First-principles data

| compound | space group | method | remark | energy of mixing from GaBiS2 and GaSbS2 in the R-3m structure [meV/atom] |
|---|---|---|---|---|
| Ga4BiSb3S8 | R-3m | MS1 | doubtful: it includes the strain energy of another functional's geometry | 1.660 |